Calculated properties

Compound	System	Method	Remark	Result
amorphous Si3N4 with 4.3 NH2 and 4.3 NH per nm²	reaction N-H* + MoO2Cl2 → N-MoO2Cl* + HCl at a full inhibitor layer of pinacolborane (bound by HBpin + H* → BC6H12O2* + H2; 1.7 per nm²), 1.16 nm² cell, gas at 10 Pa	transition-state theory on rev-vdW-DF2//r2SCAN+rVV10	not checked against measurements; an unconfirmed saddle; its edge-sharing tetrahedra may be unusually reactive; one patch of a glass that a learned potential made; the slab has a lower form; with estimated vibrations	Arrhenius activation energy of the reaction from the adsorbed state (400 °C) 1.07 eV; log10 of the rate constant of the reaction from the adsorbed state in s⁻¹ (400 °C) 5.2; log10 of the reaction probability per collision (400 °C) -8.7
isolated neutral Sr–Os atom pair	CM-frame energies, classical scattering off the repulsive wall of the lowest electronic state found	scalar-relativistic LDA	not checked against measurements	momentum-transfer cross section (at 100 eV) 4.81 Å²; momentum-transfer cross section (at 300 eV) 3.22 Å²; momentum-transfer cross section (at 1000 eV) 1.88 Å²; momentum-transfer cross section (at 3000 eV) 1.04 Å²